{"formula": "Si(OEt)4 adsorbed on bare Ti(0001)", "case": "adsorbed as the whole molecule, 0.84 per square nanometre", "xc": "r2SCAN+rVV10", "remark": "the slab's magnetism is unchecked; the slab's magnetism is probably much exaggerated; at best metastable, as a reacted form is lower in r2SCAN+rVV10", "d_min(O_ads-Ti_surf) [Å]": 2.08, "largest change in Si-O bond length on adsorption [Å]": 0.103, "largest change in C-O bond length on adsorption [Å]": 0.028}